First-principles data

crystal	symmetry	functional	remark	result	experiment
K3IrO5	Immm	r²SCAN	-	bulk modulus 57 GPa	-
CsCuMo3O10	Pna21	r2SCAN+U	-	calculated band gap 0.98 eV	-
Be2AuPd	Fm-3m	r²SCAN	-	bulk modulus 174 GPa	-
Sc3SbTe	P4/nmm	a learned potential, on slabs that it relaxed and DFT didn't	-	mean surface energy of the equilibrium shape, from slabs that a learned potential relaxed and DFT didn't 0.72 J/m²; share of the equilibrium shape on its main form of face, from slabs that a learned potential relaxed and DFT didn't 51 %; flatness of the equilibrium shape, from slabs that a learned potential relaxed and DFT didn't 2.12; elongation of the equilibrium shape, from slabs that a learned potential relaxed and DFT didn't 1; sphericity of the equilibrium shape, from slabs that a learned potential relaxed and DFT didn't 0.81	-
La3K2Ge3	P6_3/mcm	r2SCAN+rVV10	-	net moment 0.00 μB per atom	-
α-PbO2-type GeO2	Pbcn	r2SCAN+rVV10	-	density 6.38 g/cm³; cohesive energy 5.12 eV/atom	GeO2 (rutile, P42/mnm): cohesive energy = 340.9 kcal/mol; GeO2 (α, tetragonal, P42/mnm): density = 6.239 g/cm³ (293 K)
Sn4Pt9Rh15	R-3m	r²SCAN	-	net moment 0.00 μB per atom	-
W3Sc7O20	P2_12_12	r2SCAN+U	the magnetic order is undecided	largest atomic moment 0.45 μB	-
InScAgNaO4	P2_1/m	a fit to the RPA's screening (on r2SCAN's bands)	-	inverse range of the screening 1.37 Å⁻¹	-
Rb3Mg2Cl7	I4/mmm	TDDFT on the F centre (PBE0, in an embedded cluster)	-	splitting of the F centre's band by TDDFT 0.93 eV	-
Ta2Hf6BaSb4S24	P-1	r²SCAN	-	volume 25.7 Å³ per atom	-
BiCuO2	P21/m	r²SCAN	-	shear modulus 22 GPa; Young's modulus 58 GPa	-